Computed values

regular Si-Si bond near the interface of SiO$_{2}$ on relaxed Si$_{0.5}$Ge$_{0.5}$(001), 0.7 Å into the Si0.5Ge0.5 from interface 2, at a site bonded to 1 Ge + 1 O + 2 Si / DFT (r2SCAN) (remark: one site in one model; shallow levels aren't counted) / stable charge state q for E$_{F}$ anywhere in the Si$_{0.5}$Ge$_{0.5}$ band gap 0.00 e